Calculated properties

splitting of CHCCCHCC* into co-products CCCHCC* and CH* on the (10$\bar{1}$1) face of ruthenium
functional: optB88-vdW//rev-vdW-DF2
remark: the same calculation in rev-vdW-DF2 missed its lab check; no saddle, as the path falls straight to the products
energy of the proposed path's top above the adsorbed reactant: 1.12 eV

O(ads) on Ir(111) predosed with O to 7.4 atoms per nm², 1.61 nm² of surface per periodic cell
functional: rev-vdW-DF2
net Bader charge on the adsorbate: -0.74 e
work function change on adsorption: 0.06 eV
highest harmonic wavenumber of the adsorbate: 502 cm-1

CH$_3$C(C)NH$_2$* → CH$_3$C(C)NH* + H* on Rh(111)
functional: RPBE//rev-vdW-DF2
activation barrier from the adsorbed reactant: 1.07 eV

V adatom on porous free-standing graphene lacking one six-atom ring, the 6 dangling-bond edge atoms each capped by one H
functional: HSE06+rVV10 on r²SCAN+rVV10 geometries
remark: the same calculation in r2SCAN+rVV10 missed its lab check
binding energy (at its deepest site, against the free atom, positive if bound): 1.32 eV
energy relative to the free atom (at the transition state for passing through): 0.16 eV
energy relative to an adatom on the pristine sheet (at its deepest site): -0.56 eV
energy relative to an adatom on the pristine sheet (at the transition state for passing through): 0.92 eV